Computed values

| compound | symmetry | method | result |
|---|---|---|---|
| InCu2Ge | P21/m | r2SCAN meta-GGA | nearest-neighbour Cu–Ge distance 2.47 Å; nearest-neighbour Cu–In distance 2.72 Å |
| BaAt3 | P21/m | r2SCAN+rVV10 | first-neighbor distance r(At–At) 3.34 Å; nearest-neighbour Ba–At distance 3.59 Å |